First-principles data

formula, space group, theory, average distance from the Cd site to its 6 nearest neighbors [Å]
CdAu2F8, C2/m, r2SCAN+rVV10, 2.229
ordered Mg0.75Cd0.25O, C2/m, r2SCAN, 2.285
CdPb2I6, C2/m, r2SCAN+rVV10, 3.032